Calculated properties

## Cs2HgAlBr6 (Fm-3m)
r2SCAN+rVV10 results
energy of formation: -1.39 eV per atom

## Sr9Bi3N2 (P-3m1)
r2SCAN+rVV10 results
energy of formation: -0.95 eV per atom

## ThSi2-type barium digermanide
r2SCAN results
energy of formation: -0.58 eV per atom

## Sc2OSe2 (Pnma)
HSE06 results
energy of formation: -2.51 eV per atom